Computed values

SrCaHfRuO6 [I-4] | MACE-MPA-0 (machine-learned potential) | cell volume per atom: 12.9 Å³/atom
ordered PtSe0.25S0.75Te, two-dimensional structure | PBEsol | average electron effective mass: 1.12 m_e
NbW4 [R-3m] | PBE | calculated band gap: 0.00 eV
orthorhombic magnesium silicon nitride, (100) slab, 5.3 Å thick film | PBE+D3 | valence band maximum below the vacuum level: 4.67 eV
ordered W0.5Mo0.5S0.75Se1.25 [P3m1], Fe dopant on a Mo site (Fe_Mo) (next to 6 Se), 1/6 substitution | PBE+D3(BJ) (remark: doubtful: the moment doesn't fit the electron count, so bands are partly filled on this k-mesh) | total spin magnetic moment of the cell: 1.885 Bohr magnetons | largest single-site spin moment (m_max): 1.353 Bohr magnetons
BiCuSeO [P4/nmm], (100) slab, 3.9 Å thick film | HSE06 | valence band maximum below the vacuum level: 4.20 eV
TaInS2 [P-6m2], (11-20) surface, 6.7 Å film | PET-MAD-S 1.6 (machine-learned potential) | specific surface energy: 1.07 J m-2
TiSnS4 [P2/m] | optB88-vdW | electronic density of states near the Fermi level (within about 0.4 eV): 0.203 states/eV per atom
gamma-tellurium(IV) oxide, (010) slab, 10.2 Å thick film | HSE03 | calculated band gap: 3.80 eV [experiment: bulk TeO2 (amorphous): optical gap 3.37 eV]
Ba4Nb2O9 [P6_3/m], neutral vacancy on the Ba sublattice (V_Ba) (site 3 of 3), 30-atom supercell, referenced to the pure elements | SevenNet-0 (machine-learned potential) | defect formation enthalpy ΔH_f: 7.41 eV
PdSn [Pnma], (100) surface, 12.2 Å film | PBEsol | work function Φ: 4.45 eV
titanium(IV) oxide-II, (100) slab, 9.2 Å thick film | PBE | avg. NN distance r_NN: 1.847 Å | slab thickness d between the centres of the outermost atoms: 8.938 Å | minimum distance between any two atoms: 1.779 Å
YCI, Br dopant on an I site (Br_I) in a sheet, 1/8 substitution | PBE | substitutional energy: -0.60 eV
InGaAl2N4 [Pm] | PET-OMAD-S (machine-learned potential) | bulk modulus: 173 GPa
GST-124 [R3m], two-dimensional structure, 1L | HSE06 | calculated band gap: 0.55 eV
W3Mo4 [C2/m], (110) surface, 8.6 Å film | r2SCAN | work function Φ: 4.39 eV
ordered GaSe0.5S0.5 [P3m1] | HSE06 | calculated direct band gap: 2.042 eV
RbSn4P3O12 [F-43c] | PBE | harmonic average of the effective mass of holes over crystal directions: 2.320 m_e
LiAuAsCl [Pmmn], (010) slab, 14.3 Å thick film | PBEsol | electronic density of states near the Fermi level (within about 0.2 eV): 0.159 states/eV per atom
TiVO4 [Cmmm], (010) surface, 12.9 Å film | LDA | avg. NN distance r_NN: 1.849 Å | slab thickness d between the centres of the outermost atoms: 12.19 Å | minimum distance between any two atoms: 1.759 Å
GaAlN2 [P3m1] | SevenNet-l3i5 (machine-learned potential) | formation energy per atom: -0.98 eV atom⁻¹
ordered Mg0.5Zn0.5O [P4/mmm], neutral Mg on the Zn site (Mg_Zn), biaxial ε_∥ = -0.75% on (001), 32 atoms/cell | PBEsol | average outward displacement of the defect's nearest neighbors: -0.022 Å | maximum host-atom displacement: 0.031 Å
CdMn3Te4 [P-3m1] | r2SCAN (remark: not the ground state) | net spin moment: 1.82 μB per atom
PbSi2Ge3 [P3m1] | PBE | cell volume per atom: 25.4 Å³/atom